Calculated properties

Ni2In3 (space group P-3m1), +1.5% uniaxial strain along [11-20] by PBEsol+DMFT => largest lasting moment of a d shell in the paramagnet 0.035 μB, largest instantaneous moment of a d shell 0.955 μB, mass enhancement of the quasiparticles 1.221
BCuTi (space group P3̄m1), ε_biax = -3% in the (0001) plane by PBEsol (remark: doubtful: the average over energy may be far from the value at the Fermi level itself, and can even change the other way) => density of states within about 0.2 eV of the Fermi level 0.530 states/eV per atom
CoFeMn₂Ni₂ (space group P3m1) by LDA => density of states within about 0.2 eV of the Fermi level 1.594 states/eV per atom, spin polarisation near the Fermi level -21.47 %, largest spin moment on one atom 2.975 μB
Hf₃N₆RuZr₂ (space group P3m1) by rSCAN (remark: doubtful: it includes the strain energy of another functional's geometry) => formation energy -1.5 eV/atom
SrCu3 (space group R-3m) by HSE06 => density of states within about 0.2 eV of the Fermi level 0.312 states/eV per atom, mean Fermi velocity 7.857 10⁵ m/s
C₂Y₃ (space group R3̄m), ε_biax = +1.6% in the (112̄0) plane by PBEsol => density of states within about 0.2 eV of the Fermi level 0.366 states/eV per atom, energy relative to the unstrained cell 3.906 meV/atom, mean in-plane stress, positive in tension 1.877 GPa
C₁₈H₁₀O₄ (space group P1̄) by HISS => theoretical band gap 2.2 eV
AlIn₃P₂Sb₂ (space group Amm2), -2% uniaxial deformation along [100] by PBE0 => theoretical smallest direct gap 1.292 eV
Ni₂PdPtSi₄Ti₄ (space group Pm) by HSE06 => electron effective mass 0.99 m_e
dicobalt nitride (space group Pbcn) by PBEsol+DMFT => largest lasting moment of a d shell in the paramagnet 0.309 μB, largest instantaneous moment of a d shell 1.546 μB, mass enhancement of the quasiparticles 1.643
C₃H₃BrO₂ (space group Cmc2₁) by PBEsol+D4 => electron effective mass 3.67 m_e
As₂Li₄Sr (space group R3̄m) by LAK => formation energy -0.9 eV/atom
Pd2Pt2Ni3 (space group Cmmm) by PBEsol => density of states within about 0.2 eV of the Fermi level 1.576 states/eV per atom, spin polarisation near the Fermi level -46.96 %, largest spin moment on one atom 0.743 μB
Al₄As₄Ga₃N₃ (space group Imm2) by r2SCAN => formation energy -0.5 eV/atom
Bi₂LiNaTe₄ (space group Imma), ordered, space group Imma, 46% unlike pairs by SevenNet-l3i5 (machine-learned potential) => energy relative to the P2/m order -0.018 meV/atom
TiMo3S6Te2 (space group P3m1), +1.6% biaxial strain in the (0001) plane by LDA => density of states within about 0.4 eV of the Fermi level 0.249 states/eV per atom